When the palladium interstitial (Pd<sub>i</sub>) in cubic aluminum phosphide is calculated with HSE06, the nearest-neighbour distance d<sub>NN</sub> of Pd (neighbour: P), charge +1 is 2.41 angstrom.